DFT results

Crystal	Symmetry	System	Method	Remark	Mean electron effective mass [electron masses]
Cd3ZnS4	Cm	-1.2% uniaxial strain along [100]	optB88-vdW	-	0.13
CuBaGaF6	P312, #149	-	GGA-PBE	-	0.59
BaCaTi2O6	P4/mmm, #123	+4.5% equibiaxial strain in (110)	GGA-PBE	-	0.62
wurtzite beryllium selenide	-	-	GGA-PBE	doubtful	0.43
HgIn2Se4	I-4	+1.5% biaxial strain in the (001) plane	GGA-PBE	-	0.09
h-BN	P63/mmc	+2.4% biaxial strain in the (0001) plane, other dimensions held	non-SCC DFTB+LJ (tight binding)	-	0.62
LuYGa2O6	Imm2	on the lattice of LuYAl2O6	GGA-PBEsol	-	0.82
Cd3MnTe4	Pmm2	+1.5% biaxial strain in the (001) plane	LDA	-	0.11
PbSrTi2O6	P4/mmm, #123	using the PbCaTi2O6 cell parameters	GGA-PBEsol	doubtful	0.59
ordered Cs0.5Li1.5S	P-3m1, #164	-	PW91	-	0.44
CdInAlO4	R3m	+2% uniaxial strain along [0001], other dimensions held	PBE+D3	doubtful: the differences between the cells may be largely numerical noise or rounding	0.19
Cs2PbGeI6	Fm-3m, #225	-	GGA-PBEsol	-	0.12
Bi2ZrWO8	C2	+1.2% biaxial strain in the (010) plane	GGA-PBEsol	doubtful	0.81
BaPbZr2O6	Pmm2, #25	uniaxially strained by -2.4% along [100]	GGA-PBE	doubtful	0.70
SnGeSi2O8	Imm2	-	GGA-PBEsol	-	0.31
PbSb2O6-type calcium metaantimonate	-	+2.4% equibiaxial strain in (10-10)	LDA	-	0.38
AlB3N4	Imm2, #44	P = 8 GPa	PBE+D3	-	0.41
In2GaP3	I-4m2, #119	-	WC	-	0.07
Cd5SnS2Se4	P3m1	-	PBE+D3	-	0.15
ordered Mg0.375Zn0.625Te	Pm, #6	-	GGA-PBEsol	-	0.11
ordered Hf0.25Ti0.75O2	C222, #21	uniaxially strained by -1.2% along [010]	GGA-PBE	-	0.64
YIn2GaO6	R3	-	GGA-PBE	-	0.25
Ruddlesden-Popper strontium orthostannate	I4/mmm, #139	+2% equibiaxial strain in (001)	WC	-	0.35
Cs2Ge2Cl3Br3	Cm, #8	-	GGA-PBEsol	-	0.14